Simulation summary

The (100) surface plane of CuCs2BrCl6 [I4/mmm, no. 139] (11.2 Å thick) was studied in SG4, where its CBM depth below vacuum equals 5.9 eV.
Within HSE06, the (110) surface of TlInF3 [C2/m] (12.5 Å film) is found to have a CBM depth below vacuum of 2.9 eV.
Within r²SCAN, the (11-20) surface plane of PbCs2F6 [P-3m1, no. 164] (9.6 Å thick) is found to have a CBM depth below vacuum of 4.5 eV.
Within sX-LDA, the (10-10) surface plane of Al2GaN3 [P31m, no. 157] (4.7 Å thick) is found to have a CBM depth below vacuum of 3.7 eV.
Within r²SCAN, the (010) surface plane of Zn2PbCs2S4 [C2/m, no. 12] (8.1 Å thick) is found to have a CBM depth below vacuum of 2.1 eV.
A sheet of AsS2 [C2] (2 layers) was studied in r2SCAN+D3(BJ)-ATM (remark: doubtful: the cells may differ in a second way, such as a distortion that only some of them made, so their differences needn't come from the stated change), where its CBM depth below vacuum equals 3.6 eV.
The (100) surface plane of AuLiS2 [C2/m, no. 12] (6.7 Å thick) was studied in SCAN, where its CBM depth below vacuum equals 5.2 eV.
The (010) surface plane of ZnMg2O3 [Ama2, no. 40] (7.9 Å thick) was studied in LDA, where its CBM depth below vacuum equals 3.8 eV.
The (100) surface plane of AgBaSeF [P4/nmm, no. 129] (8.6 Å thick) was studied in HSE06, where its CBM depth below vacuum equals 2.2 eV.
The (110) surface plane of ZrTl4Te4 [C2/m, no. 12] (12.1 Å thick) was studied in r²SCAN, where its CBM depth below vacuum equals 3.7 eV.
A film, in (11-20) orientation, of ZnKP (about 8 Å thick, with cesium in place of the outermost potassium) was studied in PBEsol, where its CBM depth below vacuum equals 1.8 eV.
The (010) surface of KCNSe [P21/c] (3.7 Å film) was studied in HSE06, where its CBM depth below vacuum equals 1.4 eV.
Within TASK, the (110) surface plane of lithium aluminum telluride [I-42d, no. 122] (11.2 Å thick) is found to have a CBM depth below vacuum of 2.8 eV.
The (11-20) surface plane of GaCs3F6 [R-3, no. 148] (6.7 Å thick) was studied in HISS+SOC, where its CBM depth below vacuum equals 1.1 eV.
The (11-20) surface plane of TiSiC2 [P3m1, no. 156] (4.9 Å thick) was studied in HSE06, where its CBM depth below vacuum equals 3.4 eV.
The (100) surface plane of PbCs2F2Cl2 [I4/mmm, no. 139] (9.7 Å thick) was studied in r²SCAN, where its CBM depth below vacuum equals 1.2 eV.